Within r2SCAN meta-GGA, the (11-20) surface of trigonal Ti₂AgCu₃ (P3m1) (6.7 Å thick layer) is found to have a surface energy of 1.4 J/m^2.
Within r2SCAN meta-GGA, the (100) surface of tetragonal PdNiAu₆ (I4/mmm) (8.1 Å thick layer) is found to have a surface energy of 1.2 J/m^2.
The (110) surface of tetragonal Nb₂MnPd (P4/mmm) (8.1 Å thick layer) was studied in HSE03 (remark: doubtful: it includes the strain energy of another functional's geometry), where its surface energy equals 2.3 J/m^2.
Within PET-OMAD-S (machine-learned potential), the (010) surface of orthorhombic scandium sesquiselenide (Fddd) (10.7 Å thick layer) is found to have a surface energy of 0.5 J/m^2.
The (10-10) surface of hexagonal HfNi₃Ge₂ (P6₃/mmc) (7.0 Å thick layer) was studied in DFT (PBEsol), where its surface energy equals 1.9 J/m^2.
The (11-20) surface of hexagonal Co₃Ag (P-6m2) (6.4 Å thick layer) was studied in r2SCAN meta-GGA, where its surface energy equals 1.6 J/m^2.
Within HISS, the (110) surface of tetragonal Mg₄ScZn₅ (P4/mmm) (9.2 Å thick layer) (remark: doubtful: it includes the strain energy of another functional's geometry) is found to have a surface energy of 0.9 J/m^2.
The (110) surface of tetragonal TiPd₄ (I4/m) (13.1 Å thick layer) was studied in WC (remark: doubtful: it includes the strain energy of another functional's geometry), where its surface energy equals 1.9 J/m^2.
Within PET-OMAD-S (machine-learned potential), the (001) surface of Sc2GeTe4 (P-1) (6.4 Å film) is found to have a surface energy of 0.5 J/m^2.
Within Stillinger-Weber (force field), the (010) surface of HgZn3STe3 (Amm2) (12.7 Å film) is found to have a surface energy of 0.6 J/m^2.
Within DFT (PBEsol), the (11-20) surface of rhombohedral ZnSn₂Bi (R3m) (6.5 Å thick layer) is found to have a surface energy of 0.4 J/m^2.
The (11-20) surface of hexagonal LaIrGe (P6₃/mmc) (4.3 Å thick layer) was studied in r2SCAN+SOC (remark: doubtful: it includes the strain energy of another functional's geometry), where its surface energy equals 1.2 J/m^2.